{"compound": "AlN", "space_group": "P63mc", "system": "cleavage through a sheet of interstitial Fe in the (10-10) plane, wurtzite structure, 1.62 Fe per nm² or 1 per 4 primitive cells of the plane, neutral cell, cut between atomic planes 1.79 Å apart, with Al and N outermost on both sides, with Fe on the relaxed surface after cleaving", "method": "DFT-r2SCAN", "remark": "may depend on the slab's thickness; may be a surface state", "depth of the highest filled level below the vacuum level (of the face with Fe) [eV]": 4.34}